Relaxed structures from a DFT study of the reaction O-WF5* + H2Se → O-WF4(SeH)* + HF (co-reactant's ligand exchange; following O-H* + WF6 → O-WF5* + HF; the grafted W is bonded to one O of the surface) on α-cristobalite SiO2(101) with 4.9 single silanols per nm²

They can include metastable forms, forms that only their symmetry keeps from distorting, and reference structures, such as a clean host or a free molecule. Many lattices were held, and may come from another functional. Learned potentials proposed many of the starting structures, and made any amorphous part.

A slab (4 F, 16 H, 64 O, 1 Se, 32 Si and 1 W atoms), relaxed in r2SCAN+rVV10 with the first 40 atoms held:
118
Lattice="12.8567 0 0 -2.0524 12.6918 0 0 0 25" pbc="T T F"
H 7.08 2.814 6
H 3.353 5.987 6
H -0.375 9.16 6
H 8.755 12.333 6
H 1.73 0.184 6.474
H 10.859 3.357 6.474
H 7.132 6.53 6.474
H 3.405 9.703 6.474
O 5.86 1.102 7.332
O 2.133 4.275 7.332
O 11.262 7.448 7.332
O 7.535 10.621 7.332
Si 6.589 2.542 7.355
Si 2.862 5.715 7.355
Si -0.866 8.888 7.355
Si 8.264 12.061 7.355
Si 2.254 0.294 7.843
O 9.266 0.518 7.774
Si 11.383 3.467 7.843
O 5.539 3.691 7.774
Si 7.656 6.64 7.843
O 1.812 6.864 7.774
Si 3.929 9.813 7.843
O 10.942 10.037 7.774
O 0 2.816 7.898
O 9.129 5.989 7.898
O 5.402 9.162 7.898
O 1.675 12.335 7.898
Si 5.232 0.017 8.345
O 2.383 1.84 8.29
Si 1.505 3.19 8.345
O 11.512 5.013 8.29
Si 10.634 6.363 8.345
O 7.785 8.186 8.29
Si 6.907 9.536 8.345
O 4.058 11.358 8.29
O 7.806 2.577 8.414
O 4.078 5.75 8.414
O 0.351 8.923 8.414
O 9.48 12.096 8.414
Si 9.11 1.723 8.847
O 10.41 2.678 8.867
Si 5.379 4.892 8.855
O 6.68 5.849 8.864
Si 1.649 8.064 8.855
O 2.954 9.02 8.867
Si 10.776 11.236 8.851
O -0.773 12.189 8.868
O 5.242 0.639 9.836
O 1.544 3.83 9.824
O 10.671 7.016 9.817
O 6.911 10.167 9.834
O 10.532 10.658 10.337
O 8.946 1.151 10.352
O 5.202 4.311 10.352
O 1.442 7.492 10.351
O 0.147 2.122 11.235
O 9.209 5.342 11.201
Si 4.581 0.393 11.286
Si 0.893 3.56 11.272
Si 10 6.756 11.254
O 5.494 8.505 11.297
Si 6.288 9.91 11.297
O 1.761 11.664 11.283
O 3.58 1.602 11.645
O -0.155 4.742 11.609
O 8.98 7.955 11.599
O 5.273 11.126 11.659
Si 9.47 1.389 11.866
Si 5.692 4.518 11.885
Si 1.937 7.665 11.886
Si 11.074 10.823 11.854
O -0.317 10.165 11.971
O 10.923 0.753 12.126
O 7.17 3.906 12.117
O 3.41 7.04 12.071
O 9.574 2.95 12.247
O 5.803 6.08 12.268
O 2.054 9.222 12.308
O -1.627 12.381 12.254
O 5.781 0.431 12.385
Si 12.484 1.085 12.376
O 2.05 3.598 12.402
Si 8.71 4.312 12.355
O 11.161 6.751 12.38
Si 4.938 7.44 12.399
O 7.464 9.952 12.402
Si 1.193 10.588 12.365
Si -0.384 5.878 12.745
Si 5.087 12.332 12.699
O 8.402 0.62 12.819
Si 3.371 2.744 12.784
O 4.658 3.721 12.838
O 0.896 6.862 12.832
Si 8.77 9.065 12.765
O 10.05 10.052 12.841
O -0.141 1.759 13.839
O 8.934 5.011 13.811
O 1.295 11.311 13.805
O 5.032 8.077 13.883
H 0.759 1.697 14.193
O 3.022 2.081 14.222
H 9.839 4.968 14.155
O -0.757 5.168 14.164
O 8.44 8.339 14.178
O 4.89 11.689 14.217
H 8.72 7.422 14.288
H 5.901 8.21 14.281
H -0.346 4.317 14.357
H 3.627 1.432 14.606
H 1.616 10.838 14.583
F 5.126 0.328 15.567
F 2.901 10.557 15.942
W 4.393 11.737 15.974
Se 8.321 0.661 16.21
F 5.347 10.208 16.382
H 8.104 0.91 17.64
F 4.086 12.08 17.771

A slab (4 F, 16 H, 64 O, 1 Se, 32 Si and 1 W atoms), relaxed in r2SCAN+rVV10 with the first 40 atoms held:
118
Lattice="12.8567 0 0 -2.0524 12.6918 0 0 0 25" pbc="T T F"
H 7.08 2.814 6
H 3.353 5.987 6
H -0.375 9.16 6
H 8.755 12.333 6
H 1.73 0.184 6.474
H 10.859 3.357 6.474
H 7.132 6.53 6.474
H 3.405 9.703 6.474
O 5.86 1.102 7.332
O 2.133 4.275 7.332
O 11.262 7.448 7.332
O 7.535 10.621 7.332
Si 6.589 2.542 7.355
Si 2.862 5.715 7.355
Si -0.866 8.888 7.355
Si 8.264 12.061 7.355
Si 2.254 0.294 7.843
O 9.266 0.518 7.774
Si 11.383 3.467 7.843
O 5.539 3.691 7.774
Si 7.656 6.64 7.843
O 1.812 6.864 7.774
Si 3.929 9.813 7.843
O 10.942 10.037 7.774
O 0 2.816 7.898
O 9.129 5.989 7.898
O 5.402 9.162 7.898
O 1.675 12.335 7.898
Si 5.232 0.017 8.345
O 2.383 1.84 8.29
Si 1.505 3.19 8.345
O 11.512 5.013 8.29
Si 10.634 6.363 8.345
O 7.785 8.186 8.29
Si 6.907 9.536 8.345
O 4.058 11.358 8.29
O 7.806 2.577 8.414
O 4.078 5.75 8.414
O 0.351 8.923 8.414
O 9.48 12.096 8.414
Si 9.11 1.723 8.847
O 10.41 2.678 8.866
Si 5.378 4.891 8.854
O 6.679 5.849 8.865
Si 1.65 8.065 8.856
O 2.954 9.021 8.867
Si 10.776 11.237 8.851
O -0.773 12.188 8.868
O 5.238 0.642 9.834
O 1.545 3.833 9.823
O 10.678 7.016 9.816
O 6.905 10.168 9.836
O 5.199 4.298 10.346
O 10.525 10.66 10.337
O 8.947 1.152 10.352
O 1.453 7.491 10.353
O 0.161 2.115 11.232
O 9.214 5.335 11.192
Si 4.584 0.394 11.288
Si 0.898 3.558 11.27
Si 10.005 6.748 11.251
O 5.489 8.504 11.292
Si 6.287 9.907 11.302
O 1.771 11.66 11.286
O -0.156 4.736 11.609
O 8.982 7.946 11.593
O 3.577 1.597 11.655
O 5.277 11.118 11.692
Si 9.476 1.388 11.866
Si 5.696 4.505 11.876
Si 1.941 7.664 11.89
Si 11.074 10.818 11.851
O -0.316 10.162 11.953
O 10.931 0.752 12.118
O 7.175 3.895 12.104
O 3.415 7.043 12.092
O 9.583 2.949 12.247
O 5.811 6.07 12.245
Si 8.713 4.307 12.346
O 2.054 9.221 12.312
O -1.626 12.374 12.26
O 5.791 0.442 12.377
Si 12.491 1.082 12.374
O 2.057 3.605 12.397
O 11.162 6.745 12.381
Si 4.95 7.43 12.394
O 7.467 9.938 12.406
Si 1.189 10.586 12.361
Si -0.382 5.871 12.745
Si 5.091 12.341 12.712
O 8.414 0.618 12.82
Si 3.371 2.744 12.789
O 4.664 3.715 12.837
O 0.896 6.858 12.83
Si 8.776 9.052 12.76
O 10.055 10.039 12.84
O -0.134 1.763 13.834
O 8.928 5.018 13.799
O 1.262 11.297 13.809
O 5.095 8.052 13.883
H 0.767 1.706 14.188
O 3.009 2.097 14.229
H 9.826 4.958 14.157
O -0.75 5.162 14.164
H 5.985 8.122 14.25
O 8.446 8.315 14.17
O 4.846 11.762 14.247
H -0.353 4.302 14.348
H 8.731 7.398 14.267
H 3.613 1.466 14.647
H 1.664 10.844 14.56
F 4.923 0.354 15.677
F 3.037 10.553 15.818
W 4.351 11.888 16.001
F 7.34 0.778 16.23
Se 6.227 10.339 16.465
F 4.003 11.894 17.823
H 5.998 10.276 17.914

A slab (4 F, 16 H, 64 O, 1 Se, 32 Si and 1 W atoms), relaxed in r2SCAN+rVV10 with the first 40 atoms held:
118
Lattice="12.8567 0 0 -2.0524 12.6918 0 0 0 25" pbc="T T F"
H 7.08 2.814 6
H 3.353 5.987 6
H -0.375 9.16 6
H 8.755 12.333 6
H 1.73 0.184 6.474
H 10.859 3.357 6.474
H 7.132 6.53 6.474
H 3.405 9.703 6.474
O 5.86 1.102 7.332
O 2.133 4.275 7.332
O 11.262 7.448 7.332
O 7.535 10.621 7.332
Si 6.589 2.542 7.355
Si 2.862 5.715 7.355
Si -0.866 8.888 7.355
Si 8.264 12.061 7.355
Si 2.254 0.294 7.843
O 9.266 0.518 7.774
Si 11.383 3.467 7.843
O 5.539 3.691 7.774
Si 7.656 6.64 7.843
O 1.812 6.864 7.774
Si 3.929 9.813 7.843
O 10.942 10.037 7.774
O 0 2.816 7.898
O 9.129 5.989 7.898
O 5.402 9.162 7.898
O 1.675 12.335 7.898
Si 5.232 0.017 8.345
O 2.383 1.84 8.29
Si 1.505 3.19 8.345
O 11.512 5.013 8.29
Si 10.634 6.363 8.345
O 7.785 8.186 8.29
Si 6.907 9.536 8.345
O 4.058 11.358 8.29
O 7.806 2.577 8.414
O 4.078 5.75 8.414
O 0.351 8.923 8.414
O 9.48 12.096 8.414
Si 9.11 1.722 8.847
O 10.41 2.678 8.867
Si 5.379 4.892 8.855
O 6.68 5.85 8.865
Si 1.649 8.065 8.855
O 2.954 9.02 8.867
Si 10.776 11.236 8.85
O -0.773 12.189 8.868
O 5.244 0.641 9.835
O 1.542 3.828 9.826
O 10.671 7.019 9.816
O 6.912 10.169 9.833
O 8.945 1.145 10.349
O 10.531 10.656 10.335
O 5.206 4.309 10.352
O 1.444 7.494 10.351
O 0.146 2.126 11.246
O 9.215 5.342 11.202
Si 4.585 0.395 11.286
Si 0.896 3.562 11.277
Si 10.002 6.757 11.254
O 5.5 8.505 11.297
Si 6.292 9.912 11.297
O 1.764 11.666 11.28
O 3.584 1.604 11.646
O -0.147 4.748 11.615
O 8.981 7.954 11.604
O 5.275 11.125 11.664
Si 9.473 1.385 11.862
Si 5.698 4.516 11.885
Si 1.944 7.67 11.884
Si 11.078 10.821 11.85
O -0.313 10.163 11.964
O 10.924 0.744 12.121
O 7.176 3.904 12.119
O 3.417 7.043 12.069
O 9.581 2.946 12.236
O -1.622 12.38 12.247
O 5.809 6.079 12.265
O 2.061 9.227 12.305
O 5.784 0.431 12.386
Si 12.483 1.08 12.378
O 2.055 3.599 12.405
Si 8.717 4.308 12.354
O 11.165 6.756 12.379
Si 4.945 7.439 12.398
O 7.47 9.957 12.4
Si 1.195 10.59 12.361
Si -0.378 5.888 12.746
Si 5.09 12.333 12.701
O 8.405 0.621 12.819
Si 3.376 2.745 12.786
O 4.663 3.722 12.838
O 0.903 6.87 12.833
Si 8.774 9.068 12.765
O 10.058 10.05 12.841
O -0.151 1.739 13.849
O 8.947 4.999 13.812
O 1.29 11.313 13.802
O 5.041 8.073 13.883
H 9.86 4.974 14.139
H 0.748 1.677 14.205
O 3.031 2.082 14.225
O -0.758 5.191 14.169
O 8.437 8.351 14.182
O 4.897 11.695 14.222
H 8.74 7.445 14.311
H 5.911 8.198 14.281
H -0.318 4.366 14.399
H 3.641 1.439 14.611
H 1.616 10.844 14.58
F 5.133 0.354 15.538
F 2.892 10.585 15.948
W 4.388 11.761 15.975
Se 8.33 0.666 16.221
F 5.331 10.232 16.41
H 8.107 0.905 17.653
F 4.057 12.129 17.764

A slab (4 F, 16 H, 64 O, 1 Se, 32 Si and 1 W atoms), relaxed in r2SCAN+rVV10 with the first 40 atoms held:
118
Lattice="12.8567 0 0 -2.0524 12.6918 0 0 0 25" pbc="T T F"
H 7.08 2.814 6
H 3.353 5.987 6
H -0.375 9.16 6
H 8.755 12.333 6
H 1.73 0.184 6.474
H 10.859 3.357 6.474
H 7.132 6.53 6.474
H 3.405 9.703 6.474
O 5.86 1.102 7.332
O 2.133 4.275 7.332
O 11.262 7.448 7.332
O 7.535 10.621 7.332
Si 6.589 2.542 7.355
Si 2.862 5.715 7.355
Si -0.866 8.888 7.355
Si 8.264 12.061 7.355
Si 2.254 0.294 7.843
O 9.266 0.518 7.774
Si 11.383 3.467 7.843
O 5.539 3.691 7.774
Si 7.656 6.64 7.843
O 1.812 6.864 7.774
Si 3.929 9.813 7.843
O 10.942 10.037 7.774
O 0 2.816 7.898
O 9.129 5.989 7.898
O 5.402 9.162 7.898
O 1.675 12.335 7.898
Si 5.232 0.017 8.345
O 2.383 1.84 8.29
Si 1.505 3.19 8.345
O 11.512 5.013 8.29
Si 10.634 6.363 8.345
O 7.785 8.186 8.29
Si 6.907 9.536 8.345
O 4.058 11.358 8.29
O 7.806 2.577 8.414
O 4.078 5.75 8.414
O 0.351 8.923 8.414
O 9.48 12.096 8.414
Si 9.11 1.723 8.848
O 10.41 2.678 8.865
Si 5.378 4.89 8.853
O 6.678 5.849 8.866
Si 1.65 8.066 8.855
O 2.955 9.02 8.867
Si 10.777 11.237 8.852
O -0.773 12.189 8.867
O 5.256 0.641 9.834
O 1.537 3.836 9.821
O 10.67 7.015 9.817
O 6.904 10.16 9.837
O 5.191 4.291 10.342
O 10.543 10.666 10.343
O 8.941 1.153 10.351
O 1.449 7.505 10.358
O 0.131 2.136 11.234
O 9.182 5.359 11.199
Si 4.588 0.394 11.279
Si 0.879 3.573 11.265
Si 9.987 6.765 11.25
O 5.472 8.526 11.323
Si 6.276 9.93 11.304
O 1.758 11.667 11.263
O 3.572 1.601 11.617
O -0.163 4.759 11.602
O 8.976 7.976 11.583
O 5.273 11.152 11.661
Si 9.449 1.399 11.87
Si 5.678 4.502 11.873
Si 1.924 7.681 11.898
Si 11.066 10.843 11.866
O -0.321 10.197 12.01
O 10.904 0.763 12.13
O 7.156 3.898 12.114
O 3.394 7.054 12.112
O 9.569 2.966 12.232
O 5.788 6.071 12.227
Si 8.694 4.319 12.349
O 2.042 9.237 12.329
O -1.644 12.402 12.265
O 5.76 0.43 12.401
Si 12.46 1.105 12.379
O 2.044 3.613 12.388
O 11.142 6.756 12.383
Si 4.935 7.43 12.396
O 7.452 9.957 12.411
Si 1.197 10.616 12.37
Si -0.4 5.886 12.745
Si 5.074 12.338 12.733
O 8.376 0.649 12.82
Si 3.353 2.737 12.756
O 4.639 3.714 12.832
O 0.875 6.879 12.835
Si 8.764 9.072 12.761
O 10.039 10.066 12.844
O -0.167 1.793 13.837
O 8.907 5.021 13.805
O 1.341 11.359 13.806
O 5.078 8.006 13.908
H 0.738 1.748 14.181
O 2.984 2.037 14.178
H 9.803 4.957 14.17
O -0.761 5.169 14.162
H 5.959 8.22 14.244
O 8.44 8.326 14.165
O 4.882 11.683 14.224
H -0.381 4.299 14.335
H 8.716 7.406 14.26
H 3.43 1.215 14.412
H 1.722 10.853 14.544
H 3.768 8.741 15.402
F 6.134 9.934 15.698
W 5.028 11.374 16.04
F 8.344 0.064 16.064
Se 3.095 9.767 16.224
F 3.703 12.577 16.511
F 5.503 11.195 17.825
